First-principles data

According to rev-vdW-DF2, the Rh(CO)2/Rh(100) adsorption system has a shortest bond from adsorbate Rh to surface Rh of 2.60 Å, a shortest bond from adsorbate C to surface Rh of 1.98 Å, a Rh-C bond length within the adsorbate of 2.03 Å and a C-O bond length within the adsorbate of 1.18 Å.